Calculated properties

| Crystal | Method | Ideal work of separation (W<sub>sep</sub>) [J/m²] | Adhesion work (no more than twice the surface energy of the metal) [J/m²] | θ<sub>c</sub> [°] | Interface spacing [Å] |
|---|---|---|---|---|---|
| Cr(110)–rock salt-structured NbN(001) interface | r²SCAN+rVV10 | 2.87 | 2.87 | 94.8 | 1.57 |